Q: What does PBE give for a (001)-oriented film of niobium carbide (NbC) (about 9 Å thick, with Zr for the outermost Nb)?
A: The density of states within about 0.2 eV of the Fermi level is 0.279 states/eV per atom.

Task: estimate the r²SCAN result for a (11-20) slab of InAlYN3 (P3m1, trigonal) (8.1 Å film).
Answer: theoretical band gap 1.23 eV

Q: What does r2SCAN+D3(BJ) give for a (110) slab of zinc blende indium nitride (5.3 Å film)?
A: The electron affinity is 4.52 eV.
As measured, InN (P63mc) has an electron affinity of 5.8 eV.

Q: What does PBEsol give for a (100) slab of NiPdGeSi (Pmn21, orthorhombic) (3.4 Å film)?
A: The surface energy is 1.48 J/m2.

Q: What does HSE06 give for a two-dimensional (2D) nanosheet of BiSbSTe2 (R3m, rhombohedral) (2 layers) (remark: doubtful)?
A: The ionization potential is 4.36 eV.

Task: estimate the PBE+D3 result for a neutral missing silicon atom (v_Si) (next to 2 C) in CSi3 (P-4m2, tetragonal) (32-atom cell, Si-rich) (remark: doubtful: it includes the strain energy of another functional's geometry).
Answer: formation energy 0.77 eV

Q: What does PBE give for a sheet of Sb2SeTe2 (remark: doubtful)?
A: The electron affinity is 3.97 eV.

Task: estimate the PBE result for a (100)-oriented film of CoRh (about 8 Å thick ({0001} on the underlying hexagonal axes), with Al for the outermost Co).
Answer: magnetic moment 0.56 μB/atom

Task: estimate the PBE result for a (010) slab of ordered PtGe0.5Si0.5 (Pmc21, orthorhombic) (17.9 Å film).
Answer: work function 4.56 eV

Task: estimate the LDA result for a (100)-oriented film of germanium telluride (GeTe) (about 12 Å thick, with Pb for the outermost Ge).
Answer: theoretical band gap 0.00 eV

Task: estimate the MACE-MPA-0 (machine-learned potential) result for Pb6SSe5 (C2/m, monoclinic).
Answer: bulk modulus 44 GPa

Q: What does SevenNet-0+D3(BJ) (machine-learned potential) give for In2Cd2O5 (P-3m1, trigonal)?
A: The volume is 13.5 Å³/atom.